Simulation summary

crystal  symmetry  case  theory  remark  defect formation energy at mid-gap [eV]
silver(III) oxide (Ag2O3)  Fdd2  Co-for-Ag substitution, in equilibrium with the phases into which the crystal would decompose  r2SCAN with HSE06 band edges  further charges may be stable  0.91
Hg1 Mg2 Te3  Cc  La-for-Hg substitution, in the growth that favours it most  r2SCAN+rVV10 with HSE06 band edges  -  1.68
Al1 Cd1 Cu1 Te3  Cm  vanadium-for-Cu substitution, in the growth that favours it most  r2SCAN+rVV10 with HSE06 band edges  -  1.82
ordered Sr0.25Ca0.75O  Pm-3m  La-for-Sr substitution, in the growth that favours it most  r2SCAN with HSE06 band edges  -  -1.62
ordered Cd0.5Zn0.5GeP2  I-4  Tm-for-Cd substitution, in the growth that favours it most  r2SCAN with HSE06 band edges  -  1.98
ordered CdTe0.75S0.25  Pmm2  S on the Cd site, site 1a at 0 0 0, in the growth that favours it most  r2SCAN+rVV10 with HSE06 band edges  further charges may be stable  2.32
Cd2 Hg1 S3  Cmc21  interstitial S, in the growth that favours it most  r2SCAN+rVV10 with HSE06 band edges  -  1.33
Cu2 Mg1 S4 Si1  I-42m  Mg-site vacancy, in the growth that favours it most  r2SCAN with HSE06 band edges  -  0.46
LuBiO3  C2/c  N on O's site, site 8f at 0.08 0.17 0.08, in the growth that favours it most  r2SCAN with HSE06 band edges  -  3.38
cristobalite-like germanium diselenide  I-42d  Ge on the Se site, in the growth that favours it most  r2SCAN+rVV10 with HSE06 band edges  further charges may be stable  1.27
tin(IV) fluoride (SnF4)  I4/mmm  F-site vacancy, site 4e at 0 0 0.25, in the growth that favours it most  r2SCAN+rVV10 with HSE06 band edges  -  -0.14
2H-tungsten disulfide  P63/mmc  Cl-for-S substitution, in the growth that favours it most  r2SCAN+rVV10 with HSE06 band edges  -  1.26
Bi1 O9 Sb3  P21/m  Pb-for-Bi substitution, in equilibrium with the phases into which the crystal would decompose  r2SCAN with HSE06 band edges  -  1.15
Ag5 S6 Sr2 Y1  C2/m  Y on the Sr site, in the growth that favours it most  r2SCAN with HSE06 band edges  further charges may be stable  1.00
Ge2 P2 S6  Pc  S-site vacancy, site 2a at 0.97 0.23 0.55, in the growth that favours it most  r2SCAN+rVV10 with HSE06 band edges  further charges may be stable  0.94
O16 Sn7 Ti1  Immm  Sn on the Ti site, in the growth that favours it most  r2SCAN with HSE06 band edges  Its formation energy is below zero at every Fermi level, so either the crystal takes up this defect in bulk, or a competing phase that would limit it isn't listed  -0.29